First-principles data

According to DFT-HSE06, Rh2CoSe6 (110) (No. 12) (14.3 Å film) has an electron work function of 5.4 eV.
According to DFT-r2SCAN, WRh (100) (No. 51) (11.0 Å film) has an electron work function of 4.9 eV.